DFT results

When Sr2LuBiO6 [C2/m, monoclinic] is calculated with r2SCAN (remark: doubtful), the electron effective mass is 0.50 m_e.
When Ga2Al4P3Sb3 [P-4m2, tetragonal] (biaxial ε_∥ = -3.6%, (001) plane) is calculated with r2SCAN, the electron effective mass is 0.28 m_e.
When Mg2HgZnS4 [I-42m, tetragonal] (+0.75% [100]/[001] shear strain) is calculated with vdW-DF-cx, the electron effective mass is 0.19 m_e.
We ran PBEsol+D3(BJ) on Ba2ZnO3 [Immm, orthorhombic] and found that its electron effective mass is 0.54 m_e.
When O1-NiO2 [P-3m1, trigonal] is calculated with HSE06+D3, the electron effective mass is 0.85 m_e.
We ran HSE06 on Li8SnSiO8 [Amm2] and found that its electron effective mass is 0.65 m_e.
When C18H8B2N4O4 [P-1, triclinic] (at a pressure of 1 GPa) is calculated with LDA (remark: doubtful), the electron effective mass is 2.22 m_e.
When C12O12Ru4S4 [I-43m] (at 1.5 GPa) is calculated with TASK (remark: doubtful), the electron effective mass is 3.96 m_e.
When C7H3F2As [P2_1/m, monoclinic] (at a pressure of 2 GPa) is calculated with vdW-DF2, the electron effective mass is 2.38 m_e.
We ran r2SCAN on PbCdF4 [P4/mmm] (at 15 GPa) and found that its electron effective mass is 0.45 m_e.
When Rn [Fm-3m] is calculated with MS2, the electron effective mass is 0.38 m_e.
We ran PBEsol on Cd6S5Se [R3m, rhombohedral] (at a pressure of 1 GPa) and found that its electron effective mass is 0.10 m_e.
We ran HSE06+D3(BJ) on Hf2PtS6 [C2/m, monoclinic] (at a pressure of 6 GPa) (remark: doubtful) and found that its electron effective mass is 0.39 m_e.
When PtSe5SF2 [P1, triclinic] (with the lattice vectors of NiSe5SF2) is calculated with rev-vdW-DF2, the electron effective mass is 0.66 m_e.
We ran PBEsol on Zn5In2S8 [I-4m2] (+0.8% uniaxial strain along [110]) and found that its electron effective mass is 0.17 m_e.
When YHfNO2 [I2_12_12_1, orthorhombic] (at a pressure of 5 GPa) is calculated with PBEsol, the electron effective mass is 0.53 m_e.
We ran HSE06 on NaFeAlH6 [P312] (+1.5% biaxial strain in the (0001) plane, other dimensions held) and found that its electron effective mass is 1.09 m_e.
We ran optPBE-vdW on PSnF7 [P-1, triclinic] and found that its electron effective mass is 1.26 m_e.
We ran PBEsol on C18H10O4 [P-1, triclinic] (remark: doubtful) and found that its electron effective mass is 1.48 m_e.
We ran LDA on C4H5NO4Te [P-1, triclinic] (remark: doubtful) and found that its electron effective mass is 1.90 m_e.
When CdSiN2 [I-42d] (+2.4% biaxial strain in the (001) plane) is calculated with PBEsol, the electron effective mass is 0.30 m_e.
When Li2NaTa3O9 [P-3m1] is calculated with TASK, the electron effective mass is 0.47 m_e.
We ran TASK on La2WO6 [Pmn2_1, orthorhombic] and found that its electron effective mass is 1.81 m_e.
When C4H5F3O3 [P-1, triclinic] (at a pressure of 6 GPa) is calculated with HSE06+D3 (remark: doubtful), the electron effective mass is 4.02 m_e.
When Hf2ZrTiO8 [C2/m, monoclinic] (+1.5% (001) biaxial strain, out-of-plane dimension fixed) is calculated with GAM (remark: doubtful), the electron effective mass is 1.32 m_e.
When GaAl7P2As6 [Pm, monoclinic] is calculated with TASK (remark: doubtful), the electron effective mass is 0.33 m_e.
We ran MN15-L on NaMgScI6 [P312] (remark: doubtful) and found that its electron effective mass is 1.43 m_e.
When MgPb3S4 [C2/m] (-1% biaxial strain in the (001) plane) is calculated with r2SCAN, the electron effective mass is 0.26 m_e.
When W2MoS4Te2 [Cm, monoclinic] (-2% uniaxial strain parallel to [010]) is calculated with r²SCAN+D3(BJ), the electron effective mass is 0.62 m_e.
We ran PBEsol on Li3TaO4 [Pmn2_1, orthorhombic] (at a pressure of 2.5 GPa) and found that its electron effective mass is 1.04 m_e.
When TiPd2O6 [P-31m, trigonal] is calculated with mBEEF, the electron effective mass is 0.70 m_e.
We ran PBEsol on Bi2Si2O7 [C2/m, monoclinic] (biaxial ε_∥ = +1%, (001) plane) and found that its electron effective mass is 0.76 m_e.